First-principles data

According to HSE06, TaMoRuCo4Rh (Amm2) (-1.5% uniaxial strain along [100]) has a density of states within about 0.2 eV of the Fermi level of 0.427 states/eV per atom, an energy relative to the unstrained cell of 3.962 meV/atom and a uniaxial stress, positive in tension of -6.674 GPa.